Computed values

crystal  symmetry  system  functional  remark  result  experimental value
CaCu2Zn9  P6/mmm, hexagonal  neutral Cu-site vacancy (V_Cu), 36-site supercell, all Δμ = 0 relative to the elemental phases  HSE06  doubtful: it includes the strain energy of another functional's geometry  E_f 0.65 eV  -
Lu2BiO2  I4/mmm, tetragonal  (101) surface plane, film thickness 7.2 Å  r²SCAN  -  calculated energy band gap 0.00 eV  bulk Lu2BiO2 (ThCr2Si2 type, I4/mmm): band gap 0 eV (a metal, no gap)
TiMo3Te8  Cm, monoclinic  neutral Mo-on-Te antisite defect (Mo_Te) (site 1 of 4), 24-atom host supercell  HSE06  -  mean density of states in a window of roughly ±0.4 eV centred on EF 0.195 states/eV per atom  -
CaPd4Al6  P-6m2, hexagonal  neutral Al interstitial (Al_i), 33-atom host supercell  HISS  -  mean density of states in a window of roughly ±0.4 eV centred on EF 0.253 states/eV per atom  -
Rb2AuCuTe2  C2/m, monoclinic  (100) surface plane, film thickness 8.0 Å  revTPSS  doubtful: it includes the strain energy of another functional's geometry  E_surf 0.05 J/m²  -
Ti2In3  P4/m  (100) surface, 10.1 Å film  r²SCAN  -  mean nearest-neighbour (NN) spacing 2.914 Å; film thickness (nucleus to nucleus) 9.401 Å; minimum distance between any two atoms 2.857 Å  -
NbGe  P213  (001) surface, 15.3 Å film  r²SCAN  -  electron work function 4.10 eV  -
Mn2CoNi  I-4m2  -  PBEsol  doubtful  bulk modulus 193 GPa  -